Ta4InC2As in P-6m2, neutral In-on-As antisite, 32-atom cell, from the pure elements by HSE06 (remark: doubtful: it includes the strain energy of another functional's geometry) → formation energy 2.17 eV
YPdAs2 in C2/m, neutral H interstitial, 32-atom cell, from the pure elements by HSE06 (remark: doubtful: it includes the strain energy of another functional's geometry) → formation energy 0.21 eV
tetragonal intermetallic Ca2MnPd9 in P4/mmm, neutral Pd vacancy (site 3 of 4), relative to the pure elements, supercell of 24 atoms by PET-OMat-S (machine-learned potential) → formation energy 0.98 eV
tetragonal intermetallic ZrNbZn6 in P4/mmm, neutral Zn vacancy (next to 4 Nb and 8 Zn), relative to the pure elements, supercell of 32 atoms by PBEsol → formation energy 2.45 eV
trigonal Ba3Se2Po in P-3m1, neutral Se-on-Po antisite defect, relative to the pure elements, supercell of 24 atoms by HSE06 (remark: doubtful: it includes the strain energy of another functional's geometry) → formation energy -0.88 eV
orthorhombic HfTi2N4 (hafnium titanium nitride) in Cmcm, neutral He interstitial, relative to the pure elements, supercell of 42 atoms by BEEF-vdW (remark: doubtful: it includes the strain energy of another functional's geometry) → formation energy 3.83 eV
trigonal Cd4HgZnS6 (cadmium mercury zinc sulfide) in P3m1, neutral S vacancy (site 1 of 6), relative to the pure elements, supercell of 36 atoms by r2SCAN → formation energy 3.15 eV
monoclinic Al3PAs2 in Pm, neutral As vacancy (site 3 of 4), relative to the pure elements, supercell of 48 atoms by LDA (remark: doubtful: it includes the strain energy of another functional's geometry) → formation energy 4.32 eV